Computed values

Q: What does r2SCAN on HSE06 geometries give for Si on As's site next to Zn on Ga's site in zinc-blende GaAs (F-43m) (charge -1, spin 1/2, about C3v symmetry, nucleus: As with 4 Ga at 2.45 to 2.48 Å, 3.95 Å from the atom with the most spin, mean of 3 alike) (remark: rough, as it's sensitive to the k-mesh)?
A: The quadrupole coupling constant e²qQ/h of ⁷⁵As is -6.93 MHz.